Computed values

HSE06-D3//r2SCAN+rVV10 gives thiophene adsorbed on α-cristobalite SiO2(101) with 2.4 OSiMe3 and 2.4 OH per nm² (coverage 0.61 per nm², intact) (remark: not checked against measurements; one of several forms of this termination) an adsorption energy, defined as E(adsorbate/surface) − E(surface) − E(free adsorbate) of -0.58 eV.

HSE06 gives F on O's site in amorphous InGaZnO4 (cooled at 270 K/ps) (at an O site originally bonded to Ga at 1.84 Å, Zn at 1.98 Å, Zn at 2.15 Å, In at 2.20 Å) (remark: a learned potential made the glass; not checked against measurements; one site in one model) an E_c − ε(+1/−1) of -0.40 eV.